First-principles data

| compound | symmetry | case | measured | functional | remark | result |
|---|---|---|---|---|---|---|
| C₂₀H₂₀F₆O₄PS₁₂ | P1̄ | uniaxial [010] strain of -1.5% | - | HSE06+D3(BJ) | - | density of states within about 0.4 eV of the Fermi energy 0.059 states/eV per atom |
| ZrTi3B2 | P-1 | -0.75% biaxial strain in the (100) plane | - | r2SCAN+D3(BJ)-ATM | - | density of states within about 0.4 eV of the Fermi energy 0.671 states/eV per atom; strain energy per atom 1.666 meV atom⁻¹; average in-plane stress (tensile positive) -2.623 GPa |
| MoReS₂Te₂ | Cm | +1.2% [001]/[010] shear strain | - | r2SCAN | - | density of states within about 0.4 eV of the Fermi energy 0.235 states/eV per atom |
| TaRuSi | Pnma | - | - | LAK | - | density of states within about 0.4 eV of the Fermi energy 0.540 states/eV per atom |
| Nb₂Ni | Cmmm | Cmmm-ordered | - | PBEsol | - | density of states within about 0.4 eV of the Fermi energy 1.088 states/eV per atom; highest zone-center phonon frequency of the computed cell 263.5 cm⁻¹; energy difference ΔE with respect to the Fmmm ordered configuration 90.24 meV atom⁻¹ |
| ordered Mg₀.₂₅Cd₀.₇₅Te | P2₁/m | - | - | optPBE-vdW | - | density of states within about 0.4 eV of the Fermi energy 0.290 states/eV per atom |
| CoNi₂RuSi₈ | R3̄m | uniaxial [11̄00] strain of -3% | - | BEEF-vdW | - | density of states within about 0.4 eV of the Fermi energy 0.271 states/eV per atom |
| Bi₅Sb₃Sc₁₀Te₂ | Amm2 | - | - | PBEsol | - | density of states within about 0.4 eV of the Fermi energy 0.333 states/eV per atom |
| Nb4O5 | P42/nmc | -2.4% biaxial strain in the (110) plane | - | r2SCAN | - | density of states within about 0.4 eV of the Fermi energy 0.259 states/eV per atom; strain energy per atom 20.70 meV atom⁻¹; average in-plane stress (tensile positive) -11.68 GPa |
| C₄Hf₅MoN₂ | C2/m | using the Hf₅ZrC₄N₂ cell parameters | - | PBEsol | - | density of states within about 0.4 eV of the Fermi energy 0.273 states/eV per atom |
| CdCo₄Mg₆Si₄Zn | Cm | - | - | r2SCAN | - | density of states within about 0.4 eV of the Fermi energy 0.319 states/eV per atom |
| Bi₂P₂Ti₃Zr | P3m1 | ordered P3m1 structure with 27% unlike-atom pairs | - | r2SCAN-L | - | density of states within about 0.4 eV of the Fermi energy 0.523 states/eV per atom |
| MoNb₂S₆Se₂W | P1 | - | - | LDA | - | density of states within about 0.4 eV of the Fermi energy 0.490 states/eV per atom |
| O₃₀W₆Zr₇ | P3 | - | - | BLYP | - | density of states within about 0.4 eV of the Fermi energy 0.196 states/eV per atom |
| Rh6AgAuZn4 | I4/mmm | - | - | PBEsol | - | density of states within about 0.4 eV of the Fermi energy 1.108 states/eV per atom; arithmetic mean of the Voigt and Reuss shear moduli 66.20 GPa; Young's modulus (Voigt–Reuss–Hill average) 178.7 GPa; elastic tensor component C11 309.0 GPa; elastic tensor component C12 100.4 GPa; elastic tensor component C13 184.1 GPa |
| MoNb₂Se₈W | Pm | biaxial ε_∥ = -1%, (001) plane | - | r2SCAN+D3(BJ) | - | density of states within about 0.4 eV of the Fermi energy 0.379 states/eV per atom; strain energy per atom 3.295 meV atom⁻¹; average in-plane stress (tensile positive) -2.259 GPa |
| GaMn₆Pb₅Zr | P6̄m2 | using the ZrMn₆GaGe₅ cell parameters | - | PBEsol | - | density of states within about 0.4 eV of the Fermi energy 0.600 states/eV per atom; spin polarisation near the Fermi level 20.92 %; highest spin magnetic moment among all atomic sites 1.900 Bohr magnetons |
| Br₁₂CrCs₄Ge | R3̄m | - | - | LDA | - | density of states within about 0.4 eV of the Fermi energy 0.755 states/eV per atom; spin polarisation near the Fermi level 29.91 %; highest spin magnetic moment among all atomic sites 2.355 Bohr magnetons |
| Ge₅Se₄SnTe₂ | Pmm2 | - | - | LDA | - | density of states within about 0.4 eV of the Fermi energy 0.337 states/eV per atom |
| P₄Zr₃ | I4̄3d | - | - | PBEsol | - | density of states within about 0.4 eV of the Fermi energy 0.240 states/eV per atom |
| IrSi₂U | Immm | - | - | PBEsol+SOC | doubtful | density of states within about 0.4 eV of the Fermi energy 1.373 states/eV per atom; highest spin magnetic moment among all atomic sites 1.277 Bohr magnetons; maximum on-site orbital magnetic moment (absolute value) 2.025 Bohr magnetons |
| Au₂BaCu₂Mg₆ | Amm2 | using the BaMg₆Ag₂Au₂ cell parameters | - | TM | - | density of states within about 0.4 eV of the Fermi energy 0.544 states/eV per atom |
| Ti5NbRu6 | Immm | - | - | PBEsol | - | density of states within about 0.4 eV of the Fermi energy 0.467 states/eV per atom; arithmetic mean of the Voigt and Reuss shear moduli 110.3 GPa; Young's modulus (Voigt–Reuss–Hill average) 286.7 GPa; Poisson's ratio (Hill) 0.300; aggregate compressional wave velocity V_P 6.529 km s⁻¹; polycrystalline shear wave velocity 3.493 km s⁻¹ |
| Cd₃SeTe₅Zn₃ | P2/m | pressurized to 4.5 GPa | - | r2SCAN | - | density of states within about 0.4 eV of the Fermi energy 0.326 states/eV per atom |
| V11Mo | Immm | +1.5% uniaxial strain along [010] | - | PBEsol | - | density of states within about 0.4 eV of the Fermi energy 1.513 states/eV per atom; strain energy per atom 1.976 meV atom⁻¹; axial stress under uniaxial loading (tensile positive) 3.105 GPa |
| CuFeGe | Cmcm | - | - | PBEsol | - | density of states within about 0.4 eV of the Fermi energy 0.598 states/eV per atom; highest spin magnetic moment among all atomic sites 2.021 Bohr magnetons |
| Rh₂Si₂U | I4/mmm | biaxial ε_∥ = +2.4%, (110) plane | unstrained Rh2Si2U (ThCr2Si2 type, I4/mmm): ordered moment 2 μB (for U) | optB86b-vdW | - | density of states within about 0.4 eV of the Fermi energy 1.445 states/eV per atom; highest spin magnetic moment among all atomic sites 1.842 Bohr magnetons |
| BaTa3O8 | P21/m | - | - | r2SCAN | - | density of states within about 0.4 eV of the Fermi energy 0.243 states/eV per atom |
| CaFeNiSi₂ | C2 | - | - | vdW-DF2 | - | density of states within about 0.4 eV of the Fermi energy 0.593 states/eV per atom |
| Ta4Ru2NiAl9 | P4mm | -4.5% biaxial strain in the (001) plane, other dimensions held | - | HSE06 | - | density of states within about 0.4 eV of the Fermi energy 0.452 states/eV per atom; strain energy per atom 80.26 meV atom⁻¹; average in-plane stress (tensile positive) -20.91 GPa |
| B5Al3N4As4 | R3m | - | - | MS-B86bl | - | density of states within about 0.4 eV of the Fermi energy 0.143 states/eV per atom |
| O₉Sc₂Sr₃Ti | P3̄m1 | - | - | PBEsol | - | density of states within about 0.4 eV of the Fermi energy 0.669 states/eV per atom |